Simulation summary

HSE06 on r2SCAN+rVV10 geometries predicts that AlN (wurtzite), Mg content 16.7% and Sn content 16.7% of cation sites (zero stress, single Al₃₂Mg₈Sn₈N₄₈ SQS, lowest-energy unconstrained switching path found, 48 f.u. reversed) has a theoretical energy gap (at the transition state) of 2.66 eV.
LDA gives polar orthorhombic HfO₂ (space group 29) with cation-site Ca at 6.25% and compensating O vacancies on 3.12% of the O sublattice (lattice-matched to the polar phase's (001) plane under +2% biaxial strain, own minimum-energy orientation, cation disorder from a single Hf₃₀Ca₂O₆₂ SQS) (remark: not checked against measurements) a theoretical energy gap (counting any defect levels) of 3.58 eV.
HSE06 on r2SCAN+rVV10 geometries gives the (11-20)-oriented 180° wall in LiNbO₃ (R3c) (Y-type domain wall, biaxial strain of -1% (⊥ c)) (remark: not checked against measurements) a theoretical energy gap (of a single domain, on the supercell's k-mesh) of 5.02 eV, a theoretical energy gap (with the walls, on the supercell's k-mesh) of 4.54 eV, a ΔEv (relative to single domain) of 0.08 eV and a ΔE_CBM (vs. single domain) of -0.40 eV.
HSE06 on r2SCAN+rVV10 geometries gives GaN (wurtzite), Zn content 6.25% and W content 2.08% of cation sites (zero stress, single Ga₄₄Zn₃WN₄₈ SQS, lowest-energy unconstrained switching path found, 48 f.u. reversed) a theoretical energy gap (at the transition state) of 2.59 eV.
rev-vdW-DF2 with spin-orbit coupling gives a 6-layer stack of BN in Ab Ca Ab Bc Ab Bc stacking (stacking listed bottom to top, anions in uppercase) (remark: not checked against measurements) a theoretical energy gap of 4.17 eV.
HSE06 on r2SCAN+rVV10 geometries predicts that t-phase ZrO₂ (P42/nmc) with 6.25% Nd (cation-site basis) and 1.56% compensating O vacancies (O-site basis) (lattice-matched to the polar phase's (111) plane under -2% biaxial strain, own minimum-energy orientation, cation disorder from a single Zr₃₀Nd₂O₆₃ SQS) (remark: not checked against measurements; 4f levels left out) has a theoretical energy gap (counting any defect levels) of 5.59 eV.
HSE06 on r2SCAN+rVV10 geometries predicts that polar orthorhombic (Pca21) ZrO2 with N on 3.12% of the anion sites and compensating vacancies on 1.56% of the O sites (clamped to the polar phase's (001) plane at +2% biaxial strain, in its own lowest orientation, Zr32O61N2 cell) (remark: not checked against measurements) has a theoretical energy gap (counting any defect levels) of 4.64 eV.
HSE06 on r2SCAN+rVV10 geometries predicts that a bilayer of GaSe-type GaInTe2 (Te-Ga-In-Te from the bottom) on GaSe-type GaInTe2 (Te-In-Ga-Te from the bottom) in AbbA BccB stacking (stacking listed bottom to top, anions in uppercase) (remark: not checked against measurements) has a theoretical energy gap of 1.53 eV.
r2SCAN gives polar orthorhombic ZrO₂ (space group 29) with cation-site Mg at 6.25% and compensating O vacancies on 3.12% of the O sublattice (lattice-matched to the polar phase's (001) plane under +2% biaxial strain, own minimum-energy orientation, cation disorder from a single Zr₃₀Mg₂O₆₂ SQS) (remark: not checked against measurements) a theoretical energy gap (counting any defect levels) of 4.22 eV.
HSE06 on r2SCAN+rVV10 geometries predicts that the 8-formula-unit SrHfO₃ perovskite supercell with 4 Sn substituted for Hf (one SQS realization, zero-stress geometry, s.g. P-1) (remark: not checked against measurements) has a theoretical energy gap of 5.02 eV.
HSE06 on r2SCAN+rVV10 geometries gives W/N co-substituted TiO₂ (α-PbO₂ type, 16 f.u., 1 W replacing Ti and 2 N replacing O) (most stable configuration found, fully relaxed cell, C2 symmetry) (remark: not checked against measurements; the α-PbO2-type cell's phonons weren't tested) a theoretical energy gap of 3.31 eV.
HSE06 on r2SCAN+rVV10 geometries gives zinc-blende-type GaN alloyed with Mg and Ta at cation fractions of 8.33% and 4.17%, respectively (fully relaxed, single Ga₄₂Mg₄Ta₂N₄₈ SQS) (remark: this method missed its lab check) a theoretical energy gap (counting any defect levels) of 2.54 eV.
HSE06 on r2SCAN+rVV10 geometries gives a rutile (101) TiO₂/GeO₂ SL (layers alternately 1 and 3 cation planes thick, unstressed cell, SG P21/c) (remark: not checked against measurements) a theoretical energy gap of 3.51 eV.
HSE06 on r2SCAN+rVV10 geometries predicts that wurtzite ZnO with Al on 4.17% of the cation sites and compensating vacancies on 2.08% of the cation sites (stress-free, one quasi-random Zn45Al2O48 cell, uniform polarization reversal through the layered hexagonal structure) has a theoretical energy gap (at the transition state) of 2.72 eV.
DD-PBE0 on r2SCAN+rVV10 geometries gives rutile TiO2 with 1 P for Ti and 1 N for O in 16 formula units (lowest arrangement found, stress-free, space group Cm) (remark: not checked against measurements; the rutile cell is partly reconstructed; the rutile cell can't hold a distortion that may lower it) a theoretical energy gap of 3.24 eV.
HSE06 on r2SCAN+rVV10 geometries predicts that GaN (wurtzite), Zn content 16.7% and Hf content 16.7% of cation sites ((0001) film under 0% biaxial strain, one quasirandom Ga₃₂Zn₈Hf₈N₄₈ supercell, lowest of the unconstrained polarization-reversal paths found, 48 f.u. reversed) has a theoretical energy gap (at the transition state) of 2.55 eV.
HSE06 on r2SCAN+rVV10 geometries gives orthorhombic Pca2_1 Hf₀.₅Zr₀.₅O₂:La (6.25% of cation sites) with compensating vacancies on 1.56% and additional uncompensated vacancies on 1.56% of the O sites (fully relaxed, single Hf₁₅Zr₁₅La₂O₆₂ SQS) (remark: not checked against measurements) a theoretical energy gap (counting any defect levels) of 1.11 eV.
HSE06 on r2SCAN+rVV10 geometries gives zinc blende ZnO with Li on 16.7% of the cation sites and Al on 16.7% of the cation sites (stress-free, one quasi-random Zn32Li8Al8O48 cell) (remark: this method missed its lab check) a theoretical energy gap (counting any defect levels) of 3.01 eV.
HSE06 on r2SCAN+rVV10 geometries predicts that cubic zinc-blende ZnO with Ge substituted on 4.17% of the cation sites and 4.17% of the cation sites left vacant for charge compensation (fully relaxed, single Zn₄₄Ge₂O₄₈ SQS) (remark: this method missed its lab check) has a theoretical energy gap (counting any defect levels) of 2.11 eV.
HSE06 on r2SCAN+rVV10 geometries predicts that antipolar orthorhombic (Pbca) Hf₀.₅Zr₀.₅O₂ doped with 6.25 cat.% Tb, charge-compensated by oxygen vacancies on 1.56% of the O sites (fully relaxed, single Hf₁₅Zr₁₅Tb₂O₆₃ SQS) (remark: not checked against measurements; 4f levels left out) has a theoretical energy gap (counting any defect levels) of 5.02 eV.
HSE06 on r2SCAN+rVV10 geometries gives wurtzite AlN with As on 2.08% of the anion sites (stress-free, Al48N47As cell, lowest unconstrained path found for polarization reversal in 48 formula units) a theoretical energy gap (at the transition state) of 4.06 eV.
HSE06 on r2SCAN+rVV10 geometries predicts that antipolar orthorhombic Pbca Hf₀.₅Zr₀.₅O₂ with 1.56% uncompensated O vacancies on the O sites (lattice-matched to the polar phase's (001) plane under +2% biaxial strain, own minimum-energy orientation, cation disorder from a single Hf₁₆Zr₁₆O₆₃ SQS) (remark: not checked against measurements) has a theoretical energy gap (counting any defect levels) of 2.31 eV.
PBEsol predicts that zinc-blende-type ZnO alloyed with Li and In at cation fractions of 16.7% and 16.7%, respectively (fully relaxed, single Zn₃₂Li₈In₈O₄₈ SQS) (remark: the same calculation in HSE06 missed its lab check) has a theoretical energy gap (counting any defect levels) of 0.56 eV.
HSE06 on r2SCAN+rVV10 geometries gives a 180°-twisted heterobilayer of MgCl₂ atop SnS₂ with the stacking sequence AbC AcB (registry given bottom first, anions in caps, strained to a shared lattice constant a) (remark: not checked against measurements) a theoretical energy gap of 2.46 eV.
HSE06 on r2SCAN+rVV10 geometries predicts that a (001) superlattice of perovskite SrTiO3 and SrZrO3 (2 and 2 cation planes in turn, stress-free, space group Pmc21) (remark: not checked against measurements) has a theoretical energy gap of 4.26 eV.
LDA gives the 8-formula-unit CaTiO₃ perovskite supercell with 4 Pb substituted for Ca (one SQS realization, zero-stress geometry, s.g. P42mc) (remark: not checked against measurements; functionals give different forms of the perovskite cell; one mode may be slightly unstable) a theoretical energy gap of 1.53 eV.
rev-vdW-DF2 predicts that a HfSSe (Se-Hf-S from the bottom) on SnS₂ bilayer in AbC BcA stacking (registry given bottom first, anions in caps, strained to a shared lattice constant a) (remark: not checked against measurements) has a theoretical energy gap of 0.50 eV.
r2SCAN predicts that planar-constrained hexagonal h-GaN with 8.33% of the cations replaced by Mg and 8.33% by Ge (fully relaxed, single Ga₄₀Mg₄Ge₄N₄₈ SQS) (remark: the same calculation in HSE06 missed its lab check) has a theoretical energy gap (counting any defect levels) of 1.61 eV.
HSE06 on r2SCAN+rVV10 geometries gives planar-constrained hexagonal h-ZnO with 25% of the cations replaced by Na and 25% by Al (fully relaxed, single Zn₂₄Na₁₂Al₁₂O₄₈ SQS) (remark: this method missed its lab check) a theoretical energy gap (counting any defect levels) of 2.57 eV.
LDA gives a perovskite BaZrO₃ supercell of 8 formula units with 1 Zr replaced by Al and another 1 by Nb (stress-free P4/m cell, most stable atomic arrangement found) (remark: not checked against measurements; its symmetry isn't settled) a theoretical energy gap of 2.57 eV.
HSE06 on r2SCAN+rVV10 geometries predicts that phosphorus-substituted AlN in the wurtzite structure at an anion-site concentration of 2.08% (Al₄₈PN₄₇ cell at its equilibrium lattice parameters) (remark: this method missed its lab check) has a theoretical energy gap (counting any defect levels) of 4.73 eV.
LDA gives Cd-doped zinc-blende ZnS (16.7% of cations replaced) (fully relaxed, single Zn₄₀Cd₈S₄₈ SQS) (remark: the same calculation in HSE06 missed its lab check) a theoretical energy gap (counting any defect levels) of 1.84 eV.